Calculated properties

monoclinic Ge2SiO6 [C2/c], point defect Ge(Si), in the growth regime where the defect forms most readily; r2SCAN with HSE06 band edges; energy of defect formation with the Fermi level at the gap centre: 0.26 eV
pyrite-type PtP2, (100) facet, top layer P, then Pt, from the bulk band edges; DFT (r2SCAN); E_vac − E_VBM: 5.8 eV
hexagonal DyCuPb [P63mc], (10-10) facet, top layer CuPb, then 2 Dy; DFT (r2SCAN); direction-averaged surface stress (tensile positive): 0.9 N/m
ZnO, Cu(Zn)–In(Zn); DFT (r2SCAN); pair binding energy (Cu(Zn)^{×} + In(Zn)^{•} ⇌ (Cu(Zn)-In(Zn))^{•}, isolated defects minus complex): 0.11 eV